Simulation summary

Compound  Case  Theory  Remark  Shortest adsorbate–surface Ti–O distance [angstrom]  Shortest adsorbate–surface N–W distance [angstrom]  Maximum adsorption-induced Ti–N bond length change [angstrom]  Maximum adsorption-induced C–N bond length change [angstrom]  Maximum adsorption-induced C–H bond length change [angstrom]
Ti(NMe2)4 adsorbed on W(110), with half a layer of O in threefold hollows (2×1)  coverage 0.88 per nm², intact  r²SCAN+rVV10  at best metastable, as a reacted form is lower in r2SCAN+rVV10  2.07  2.35  0.323  0.033  -0.012